Simulation summary

C10H10N2O2S (Cc) by r2SCAN+rVV10 -> gap slope with pressure -96.7 meV/GPa, calculated gap slope with log volume 1.05 eV, calculated least direct gap slope with log volume 1.05 eV, hydrostatic bulk modulus 10.9 GPa